CaRhSb2 (P4/nmm), (101) surface, 7.9 Å film / r²SCAN+rVV10 (remark: doubtful: it includes the strain energy of another functional's geometry) / E_surf 0.7 J m⁻²
tetragonal AuPd3Fe2 (No. 123), (1 1 0) surface, d_slab = 5.8 Å / PET-OMat-S (machine-learned potential) / E_surf 1.5 J m⁻²
monoclinic Zn2Ag3F8 (No. 12), (0 1 0) surface, d_slab = 9.6 Å / DFT-HSE06 (remark: doubtful: it includes the strain energy of another functional's geometry) / E_surf 0.2 J m⁻²
tetragonal Al2PdZr2 (No. 127), (1 0 0) surface, d_slab = 12.9 Å / SevenNet-l3i5 (machine-learned potential) / E_surf 1.4 J m⁻²
orthorhombic GaAg6Au5 (No. 71), (0 0 1) surface, d_slab = 6.0 Å / r²SCAN+SOC (remark: doubtful: it includes the strain energy of another functional's geometry) / E_surf 1.1 J m⁻²
trigonal Bi5Au3Sb (No. 157), (10-10) surface, d_slab = 17.6 Å / vdW-DF-cx (remark: doubtful: it includes the strain energy of another functional's geometry) / E_surf 0.7 J m⁻²
trigonal Cu2SrBaSi2 (No. 164), (11-20) surface, d_slab = 4.1 Å / PET-OMAD-S (machine-learned potential) / E_surf 0.9 J m⁻²
YbCu2Si2 (I4/mmm), (100) surface, 5.9 Å film / r²SCAN+SOC (remark: doubtful: it includes the strain energy of another functional's geometry) / E_surf 1.7 J m⁻²